| Crystal | Symmetry | Theory | Result |
|---|---|---|---|
| Fe3P6O20 | C2221 | r2SCAN+U | V/N 14.2 A^3/atom |
| Na2AgCuF6 | P21/c | hybrid DFT (HSE06) | computed smallest direct gap 1.36 eV |
| Pt3CoLa2Ge4 | P-4m2, #115 | DFT (r2SCAN) | nearest-neighbour bond length d(Co–Ge) 2.51 angstrom; nearest-neighbour bond length d(Pt–Ge) 2.51 angstrom; nearest-neighbour bond length d(La–Co) 3.32 angstrom |
| PtPd4Nb2 | C2/m, #12 | DFT (r2SCAN) | formation enthalpy -0.47 eV per atom |
| NbAg6F12 | R-3, #148 | DFT (r2SCAN) | plasma energy 0.37 eV; rms Fermi velocity ⟨v_F²⟩^(1/2) 0.52 ×10⁵ m/s; resistivity–mean free path product (ρλ) 205 ×10⁻¹⁶ Ω m²; lowest Drude plasma frequency 0.24 eV; maximum Drude plasma frequency 0.42 eV; figure of merit ρλ along the optimal transport axis 160 ×10⁻¹⁶ Ω m² |
| Rb2PbSnCl6 | P21/c | r2SCAN+rVV10 | effective mass of electrons 0.50 mₑ |
| KAuH2 | Pnma | DFT (r2SCAN) | energy spacing of the two uppermost valence bands 0.00 eV |
| Ti3TaAl2C2 | P3m1 | DFT (r2SCAN) | V_zz(Ta) 9.50 ×10²¹ V/m²; electric field gradient asymmetry η at the tantalum nucleus 0.00; magnitude of e²qQ/h at the Ta site 728 MHz; highest ν_NQR(Ta) 156 MHz |